First-principles data

Compound & Case & Theory & Remark & Result \\
\hline
F-terminated Si(100)-(2×1) (one F per dimer atom) & one impact of a neutral 25 eV Xe atom, θ = 0°, impact point 0.1 Å from the uppermost Si atom, impact parameter 0.59 Å to an F at +1.5 Å and 0.10 Å to an Si at 0 Å relative to the top, T_s = 0 K, depth positive below the highest host atom, negative above & r2SCAN molecular dynamics & one trajectory, not a mean & total kinetic energy of the slab atoms after 60.7 fs 9.02 eV; total kinetic energy of the slab atoms after 76.7 fs 9.07 eV; total kinetic energy of the slab atoms after 131.9 fs 7.21 eV; total kinetic energy of the slab atoms after 257.3 fs 6.19 eV; total kinetic energy of the slab atoms after 374.3 fs 4.10 eV; total kinetic energy of the slab atoms after 440.3 fs 5.07 eV \\
rearranged amorphous SiO2 with F & one impact of a neutral 25 eV F atom, incidence: normal, impact parameters: 0.56 Å (F, 1.4 Å deep) and 0.92 Å (Si, 2.3 Å deep), slab temperature: 0 K, depth origin: topmost host atom, positive downward & r2SCAN molecular dynamics & one trajectory, not a mean; a learned potential made the glass & total kinetic energy of the slab atoms after 41.7 fs 16.23 eV; total kinetic energy of the slab atoms after 100.2 fs 5.97 eV; total kinetic energy of the slab atoms after 143.5 fs 7.32 eV; total kinetic energy of the slab atoms after 160.8 fs 7.79 eV; total kinetic energy of the slab atoms after 220.7 fs 6.02 eV \\